DFT results

| formula | space group | system | functional | result |
|---|---|---|---|---|
| hexagonal AgZnSb | P6₃mc | - | HSE06 | theoretical band gap E_g 0.00 eV |
| trigonal AuPd₂Te₆ | P3̄1m | biaxial ε_∥ = -2.4%, (0001) plane | r²SCAN | ΔE vs. the undeformed cell 11.31 meV/atom; mean in-plane normal stress in the tension-positive convention -2.996 GPa |
| tetragonal PbCdTl₂S₄ | I4̄2m | - | HSEsol | theoretical minimum direct energy gap 1.426 eV; directionally averaged hole effective mass (harmonic mean) 0.523 m0 |
| CuNi5Zn2 | I4/mmm | on the lattice of CuNi5Al2 | PBEsol+DMFT | largest local d moment surviving at long times in the paramagnet 0.269 Bohr magnetons; instantaneous d-shell moment (maximum over sites) 0.998 Bohr magnetons; effective mass enhancement 1.866 |